Calculated properties

## bixbyite In2O3 (Ia-3), Mo on In's site next to interstitial O, charge +1, C1 symmetry, local vibrational mode: the 4th highest of 6, mostly of atoms other than the defect's O
r2SCAN results
modal KE fraction (O neighbor, 2.31 Å from defect O): 0.29
modal KE fraction (O neighbor, 2.58 Å from defect O): 0.22
fraction of the mode's kinetic energy localized on the defect's O atom: 0.08
modal KE fraction (O neighbor, 2.40 Å from defect O): 0.06
kinetic energy distribution (KED) fraction for one oxygen atom in the vicinity of the defect: 0.05
modal KE fraction (O neighbor, 2.50 Å from defect O): 0.03

## zinc-blende GaP (F-43m), N_P-Si_Ga complex, charge -1, Cs symmetry, local vibrational mode: the 3rd highest of 8, in a phonon gap
r2SCAN results
kinetic energy distribution (KED) fraction for one phosphorus atom 2.43 Å from the defect's silicon: 0.03

## ZB InP, Mg_In-P_In complex, charge +1, Cs symmetry, local vibrational mode: the 6th highest of 12 found about its light atoms, mostly of atoms other than the defect's P and Mg, in a phonon gap
r2SCAN results
remark: further local modes may be missing
mode kinetic energy fraction on the largest contributor of the 3 P neighbors 2.27 Å from the defect's P: 0.31
fraction of the mode's kinetic energy on one P atom 2.23 Å from the defect P atom: 0.25
2nd largest fractional contribution to the kinetic energy of the mode among the 3 phosphorus atoms 2.27 Å from the defect's phosphorus atom: 0.12
fraction of the mode's kinetic energy localized on the defect's Mg atom: 0.07
weight in the mode's kinetic energy distribution (KED) of a single P at 2.27 Å from the defect P, 3rd highest of 3 such atoms: 0.07
kinetic energy distribution (KED) fraction for one phosphorus atom 2.55 Å from the defect's magnesium: 0.03

## hexagonal GaN, Si_Ga-Zn_Ga complex, charge 0, C1 symmetry, local vibrational mode: the 4th highest of 8, mainly a stretch of N-Si
r2SCAN results
remark: may lie within the host's longitudinal optical band
modal KE fraction (N neighbour, 1.79 Å from defect Si): 0.50
fraction of the mode's kinetic energy localized on the defect's Si atom: 0.17

## 4H-SiC (P63mc), complex of a C-on-Si antisite defect and Si-site vanadium, 4H polytype, charge -1, C1 symmetry, local vibrational mode: the 3rd highest of 5 found about its light atoms, mostly of atoms other than the defect's C, in a phonon gap
r2SCAN results
remark: the defect has a further local mode, which wasn't calculated
fraction of the mode's kinetic energy on one C atom 1.69 Å from the defect C atom: 0.16
normalized kinetic energy distribution (KED) weight of the C atom contributing most to the mode out of 3 nearby: 0.13
fraction of the mode's kinetic energy on one C atom 1.70 Å from the defect C atom: 0.10
fraction of the mode's kinetic energy on one C atom 1.61 Å from the defect C atom: 0.08
fraction of the mode's kinetic energy localized on the defect's C atom: 0.08
fractional contribution of a nearby carbon atom to the kinetic energy of the mode (2nd highest of 3 such contributions): 0.07